{"formula": "fluorinated monoclinic HfO2(-111), with 18.3 F per nm²", "case": "reaction Hf(HCOO)* + 3 F* → Hf vacancy + HfF3(HCOO)(g) at a top Hf atom (originally bonded to already come out onto the surface, 6.3 Å from its site, and has 6 F), in a rebuilt form of the surface, 1.31 nm² cell", "xc": "rev-vdW-DF2//r²SCAN+rVV10", "remark": "not checked against measurements; the surface has many rebuilt forms, and lower ones may exist; the surface is metastable, as it has a lower form", "energy cost of releasing the etch product from the surface into the gas phase [eV]": 2.43}